Calculated properties

According to r2SCAN+rVV10, the reaction HfCp(NMe2)3 → Hf(C5H5)(NMe2)2* + NMe2* (HfCp(NMe2)3 = (cyclopentadienyl)tris(dimethylamido)hafnium) on hydroxylated h-La<sub>2</sub>O<sub>3</sub>(0001) with 10.0 OH nm⁻² (surface cell area 1.20 nm²) (remark: crowded by its periodic images; the slab has a lower form; the surface has many forms, and lower ones may exist) has a r(Hf–O) for the bond formed, product structure of 2.25 Å and a r(N–La) for the bond formed, product structure of 2.63 Å.
At the r2SCAN+rVV10 level, the reaction O-H* + HfCp(NMe2)3 → O-Hf(NMe2)3* + CpH (HfCp(NMe2)3 = (cyclopentadienyl)tris(dimethylamido)hafnium) on hydroxylated monoclinic HfO<sub>2</sub>(-111) surface with 2.3 terminal and 2.3 bridging OH groups per nm² (surface cell area 1.31 nm²) shows a r(Hf–O) for the bond formed, product structure of 1.92 Å.
According to r2SCAN+rVV10, the reaction Hf(NO3)4 → Hf(NO3)3* + NO3* on wz-CoO(0001) with 5.7 bridging OH nm⁻², as a model of the native oxide on cobalt (surface cell area 1.40 nm²) has a r(Hf–O) for the bond formed, product structure of 2.04 Å and a r(O–Co) for the bond formed, product structure of 1.99 Å.